{"compound": "ScV₂O₆", "space_group": "C2/m", "method": "DFT-r2SCAN", "cell parameter a [angstrom]": 10.04, "unit-cell parameter b [angstrom]": 3.452, "lattice parameter c [angstrom]": 7.038, "crystal density [g/cc]": 3.350, "average nearest-neighbor distance [angstrom]": 1.779, "conventional unit-cell parameter β [deg]": 99.30}